First-principles data

cubic ruthenium monosilicide (RuSi) (space group No. 221), vacancy-mediated migration of gold, replacing ruthenium, with a ruthenium-site vacancy as its partner; RPBE on r²SCAN geometries (remark: not checked against measurements; may not be converged with the cell's size); impurity–vacancy binding energy (positive if attractive): 0.50 eV
gaseous ZnMe2, name: dimethylzinc; binary-encounter-Bethe (BEB) theory on G0W0 levels//ωB97X-D3(BJ) (remark: not checked against measurements); energy of the electron-impact ionisation cross-section maximum: 78 eV
BF3 on clean Al(111), undissociated, 0.91 molecules/nm²; rev-vdW-DF2 (remark: the same calculation in r2SCAN+rVV10 missed its lab check); electronic adsorption energy ΔE_ads, exothermic negative: -0.17 eV
quartz (silica) (space group No. 154), zirconium–lithium complex (Zr_{Si}–Li_{i}), charge 0, spin 1/2, about C2 symmetry, nucleus: O with 2 Si at 1.61 Å, 3.39 Å from the atom with the most spin, mean of 2 alike; HSE06; smallest-magnitude principal value of the ¹⁷O hyperfine tensor: -17.1 MHz; ¹⁷O principal hyperfine coupling constant (middle by magnitude): -17.1 MHz; largest-magnitude principal value of the ¹⁷O hyperfine tensor: -20.2 MHz; core-polarisation term of the isotropic ¹⁷O HFCC: 0.32 MHz
Ru (space group Fm-3m), under a constant hydrostatic tension of 2 GPa, in tension along [111], other stresses relaxed, stress and strain counted from the hydrostatic state; r2SCAN (remark: past the first instability in r2SCAN); tensile Cauchy stress σ at a strain of 20%: 50.3 GPa; tensile Cauchy stress σ at a strain of 22.5%: 49.2 GPa
amorphous In-Zn oxide (In:Zn = 1:5), O atom (bonded to 4 Zn at 1.84 to 2.21 Å), defect-free, quenched sample 6; r2SCAN (remark: such values missed their lab check; a learned potential made the glass); C_Q(¹⁷O): 2.95 MHz; EFG tensor asymmetry: 0.89
F/a-Al2O3 at 7.2 F atoms nm⁻², C atom (bonded to 3 F and C; one of 2 alike) of intact adsorbed hexafluoroacetylacetone (enol), at a coverage of 0.90/nm²; r²SCAN on r²SCAN+rVV10 geometries (remark: one small patch, and a learned potential made the glass; the surface is metastable, as it has a lower form); Q_Bader of C (ground state): 1.90 e; net Bader charge of the core-ionized carbon atom, core-hole charge included: 0.92 e; increase in the adsorbate's Bader electron population with the core hole (an overestimate of the charge transfer): 0.09
clean (100) surface of copper, band of the rock of CH3 bonded to N (the highest in wavenumber of 4 such; one mode per cell) at the reacting site after the step SiMe3(NMe2) → SiMe3* + NMe2*, 1.0 nm² supercell; r²SCAN+rVV10 (remark: such values missed their lab check in r2SCAN+rVV10; the product may have lower forms); harmonic frequency: 1208 cm^-1; harmonic wavenumber after deuteration (H → D): 1056 cm^-1
the gas-phase ligand exchange MoOF4 + Zn(C2H5)2 → MoO(C2H5)F3 + Zn(C2H5)F; r²SCAN-D4//ωB97X-D3(BJ) (remark: not checked against measurements); 298 K reaction enthalpy: -1.8 kJ/mol
amorphous Ga-Zn oxide (Ga:Zn = 1:5), Zn atom (bonded to 4 O; 2.43 Å from the defect) at interstitial H (charge -1; as a hydroxyl; nearest metals Zn at 2.4 Å, Zn at 2.5 Å, Zn at 2.5 Å, Zn at 2.8 Å and Zn at 3.1 Å); LAK on r²SCAN geometries (remark: such values missed their lab check; a learned potential made the glass; it may ionize in a larger cell; metals trap two of the electrons, and in HSE06 such forms are almost never as stable as charge +1); nuclear quadrupole coupling constant C_Q of ⁶⁷Zn: -13.0 MHz
lithium in place of an molybdenum atom in amorphous Mo2C, averaged over the different sites; RPBE on r²SCAN geometries (remark: not checked against measurements; a learned potential made the glass); E_sub (vs. bulk Li and bulk Mo): 0.47 eV
the gas-phase ligand exchange Cu(iPr-amd) + Al(C2H5)3 → Cu(C2H5) + Al(iPr-amd)(C2H5)2, iPr-amd: N,N'-diisopropylacetamidinate; ωB97X-D3(BJ); length of the first reactant's copper–nitrogen bond undergoing reaction: 2.02 Å; Mayer bond index for the Cu-N bond that reacts in the first reactant: 0.97; q_Hirshfeld(Cu) in the first reactant: 0.36 e; separation between the Al and C atoms of the second reactant's reacting bond: 1.96 Å; Mayer bond order (MBO) of the reactive Al–C bond in the second reactant: 1.03; Hirshfeld charge on Al in the second reactant: 0.57 e
product adduct in the gas-phase ligand-exchange reaction of InHCl2 with AlH3 to give InH2Cl and AlH2Cl, calculated as a singlet; ωB97X-D3(BJ); In–Cl distance (bond broken in the reaction): 4.16 Å; Mayer bond order for the indium–chlorine bond that undergoes cleavage in the reaction: 0.00; Al–H distance (bond broken in the reaction): 3.98 Å; Mayer bond order for the aluminum–hydrogen bond that undergoes cleavage in the reaction: 0.00; In–H distance (bond formed in the reaction): 1.70 Å; indium-hydrogen bond order from Mayer analysis for the bond that the reaction forms: 0.96
Ge(110), each top Ge atom capped by one H, after adsorption of 2.2 HCl nm⁻², removal of one surface atom as GeH3(g), surface unit cell of 1.36 nm²; r²SCAN+rVV10 (remark: not checked against measurements; a rebuilt layer, which a real surface needn't reach; an upper bound); minimum removal energy over the sites sampled, any ligands coming from the surface: 2.93 eV
Ti substituting for Si at the coincidence interface of tetragonal WSi2(110) with Ti-terminated TiN(111), interfacial solute density of one atom per 0.71 nm², 4:9 surface cells in coincidence at 0.2°, TiN side strained by 1.2% and 0.4%; r2SCAN (remark: this method missed its lab check; an idealized interface, with no sites tried inside the TiN; the conductor would break within itself first); Rice-Wang change in work of separation per solute atom, solute on the TiN fracture surface (negative if embrittling): 1.57 eV; change in work of separation per unit area, solute on the TiN fracture surface: 0.35 J m⁻²
(001)-oriented polar orthorhombic Hf0.5Zr0.5O2 (space group Pca2_1) between short-circuited (0001)-oriented ruthenium electrodes, 8 cation planes thick, ordered alloy, hcp Ru strained to fit the film, abrupt single-domain model, polarization counted from cubic fluorite, polarized from bottom to top, with one O moved from the film's outermost layer into the electrode at the bottom interface, one per 79 Å², neutral cell; r²SCAN+rVV10 (remark: not checked against measurements; the electrode is strained by up to 5.9%); net electrons gained by the bottom electrode's host atoms from the defect (QTAIM): -0.02; defect-induced Bader electron gain of the top electrode's own atoms: 0.03; moved-O Bader charge: -0.91 e; d_pen of the moved O past the electrode's first metal plane: 0.50 Å